{"formula": "TiN(111) with a full monolayer of O at the next-layer N lattice sites and 1/3 ML H bonded to O", "case": "HfCl4 adsorbed on a full inhibitor layer of trimethoxy(propyl)silane (bound by Si(nPr)(OMe)3 + H* → SiC5H13O2* + CH4O; 1.8 per nm²), surface cell area 1.62 nm², p = 10 Pa", "xc": "transition-state theory on r²SCAN+rVV10", "remark": "not checked against measurements; with estimated vibrations", "log10 of the equilibrium fractional coverage by the intact molecule, ignoring reactions (250 °C)": -7.5}
{"formula": "a-Si3N4 slab terminated by NH2 (4.3 nm⁻²) and NH (4.3 nm⁻²)", "case": "trichloro(cyclopentadienyl)hafnium adsorbed on a full inhibitor layer of acetic acid (bound by AcOH + NH2* → C2H3O2* + NH3; 4.3 per nm²), less one molecule per cell,, surface cell area 1.16 nm², p = 10 Pa", "xc": "transition-state theory on ωB97M-V//r²SCAN+rVV10", "remark": "not checked against measurements; one patch of a glass that a learned potential made; the slab has a lower form; with estimated vibrations", "log10 of the equilibrium fractional coverage by the intact molecule, ignoring reactions (250 °C)": 0.0}
{"formula": "clean tungsten (110) surface", "case": "Mo(CO)6 adsorbed on a full inhibitor layer of trimethoxy(propyl)silane (bound by Si(nPr)(OMe)3 → SiC5H13O2* + CH2O* + ½ H2; 2.0 per nm²), less one molecule per cell,, surface cell area 1.48 nm², p = 10 Pa", "xc": "transition-state theory on rev-vdW-DF2//r²SCAN+rVV10", "remark": "not checked against measurements; the reference layer relaxed to a lower form; with estimated vibrations", "log10 of the equilibrium fractional coverage by the intact molecule, ignoring reactions (250 °C)": -9.2}
{"formula": "methylated amorphous SiO2 as a model for SiOCH, with 2.8 Si–CH3 nm⁻² and 1.4 OH nm⁻²", "case": "HfCl4 adsorbed, surface cell area 1.45 nm², p = 10 Pa", "xc": "transition-state theory on rev-vdW-DF2//r²SCAN+rVV10", "remark": "not checked against measurements; one patch of a glass that a learned potential made; the slab may have a lower form", "log10 of the equilibrium fractional coverage by the intact molecule, ignoring reactions (250 °C)": -5.9}
{"formula": "clean ruthenium (0001) surface", "case": "tetrakis(ethylmethylamido)hafnium adsorbed on a full inhibitor layer of ethanol (bound by EtOH → C2H5O* + ½ H2; 5.7 per nm²), less one molecule per cell,, surface cell area 1.57 nm², p = 10 Pa", "xc": "transition-state theory on rev-vdW-DF2//r²SCAN+rVV10", "remark": "not checked against measurements; with estimated vibrations", "log10 of the equilibrium fractional coverage by the intact molecule, ignoring reactions (250 °C)": -11.3}
{"formula": "amorphous Al2O3 film surface with an areal OH density of 7.2/nm²", "case": "butanoic acid adsorbed, surface cell area 1.11 nm², p = 10 Pa", "xc": "transition-state theory on optB88-vdW//r²SCAN+rVV10", "remark": "not checked against measurements; one patch of a glass that a learned potential made; the slab has a lower form", "log10 of the equilibrium fractional coverage by the intact molecule, ignoring reactions (250 °C)": -0.3}
{"formula": "clean molybdenum (110) surface", "case": "tricarbonyl(cycloheptatriene)molybdenum adsorbed on a full inhibitor layer of aniline (bound by aniline → C6H6N* + ½ H2; 2.6 per nm²), less one molecule per cell,, surface cell area 1.54 nm², p = 10 Pa", "xc": "transition-state theory on r²SCAN+rVV10", "remark": "not checked against measurements; the adsorbed molecule has taken so much charge that it has all but reacted; with estimated vibrations", "log10 of the equilibrium fractional coverage by the intact molecule, ignoring reactions (250 °C)": 0.0}
{"formula": "hydroxylated monoclinic ZrO2(-111), with 4.5 bridging OH per nm²", "case": "tricarbonyl(trimethylenemethane)ruthenium adsorbed on a full inhibitor layer of bis(dimethylamino)dimethylsilane (bound by SiMe2(NMe2)2 + H* → SiC4H12N* + C2H7N; 2.3 per nm²), 1.33 nm² cell, gas at 10 Pa", "xc": "transition-state theory on HSE06-D3(BJ)//r²SCAN+rVV10", "remark": "not checked against measurements; the reference layer relaxed to a lower form; with estimated vibrations", "log10 of the equilibrium fractional coverage by the intact molecule, ignoring reactions (250 °C)": -10.4}
{"formula": "clean copper (111) surface", "case": "tetraisopropoxohafnium adsorbed on a full inhibitor layer of aniline (bound by aniline → C6H6N* + ½ H2; 5.4 per nm²), surface cell area 1.48 nm², p = 10 Pa", "xc": "transition-state theory on r²SCAN+rVV10", "remark": "not checked against measurements; with estimated vibrations", "log10 of the equilibrium fractional coverage by the intact molecule, ignoring reactions (250 °C)": -9.1}
{"formula": "amorphous Ta2O5 film surface with an areal OH density of 4.7/nm²", "case": "MoO2Cl2 adsorbed on a full inhibitor layer of aniline (bound by aniline + OH* → C6H6N* + H2O; 3.9 per nm²), less one molecule per cell,, surface cell area 1.27 nm², p = 10 Pa", "xc": "transition-state theory on r²SCAN+rVV10", "remark": "not checked against measurements; one patch of a glass that a learned potential made; the slab has a lower form; with estimated vibrations", "log10 of the equilibrium fractional coverage by the intact molecule, ignoring reactions (400 °C)": -8.8}
{"formula": "bare amorphous HfO2", "case": "MoCl5 adsorbed on a full inhibitor layer of aniline (bound by aniline → C6H6N* + H*; 1.7 per nm²), 1.19 nm² cell, gas at 10 Pa", "xc": "transition-state theory on r²SCAN+rVV10", "remark": "not checked against measurements; one patch of a glass that a learned potential made; with estimated vibrations", "log10 of the equilibrium fractional coverage by the intact molecule, ignoring reactions (400 °C)": 0.0}